Computed values

cubic HfO2(110) (distorted by relaxation)/Ag(110) interface; r2SCAN+rVV10 (remark: this method missed its lab check); out-of-plane static dielectric constant of the film material (bulk value) 31.9; bulk electronic dielectric constant of the film material normal to the interface 4.93